The Hᵢ–Be_Ga pair in CuAu-I ordered In₀.₅Ga₀.₅As in P4̄m2 (In and Ga in alternate (001) planes (the real alloy is mostly random), charge 0, atom: Be with 3 As at 2.22 to 2.25 Å, part of the defect) was studied in r²SCAN ΔSCF (remark: such values missed their lab check, which had only other elements; one k-point can split like atoms by about 0.3 eV; functionals differ on Be's initial-state shifts), where its Be 1s initial-state CLS vs. Be_Ga (q = -1) equals 0.43 eV and its final-state relaxation contribution to the Be 1s BE shift (reference: Be on the Ga sublattice at charge -1) equals 0.16 eV.

Within r²SCAN ΔSCF, the Sc_Ga–Be_Ga pair in hexagonal GaN (charge -1, atom: Be with 4 N at 1.79 to 1.88 Å, part of the defect) (remark: such values missed their lab check, which had only other elements; functionals differ on Be's initial-state shifts) is found to have a Be 1s initial-state CLS vs. Be_Ga (q = -1) of -0.03 eV and a final-state relaxation contribution to the Be 1s BE shift (reference: Be on the Ga sublattice at charge -1) of 0.00 eV.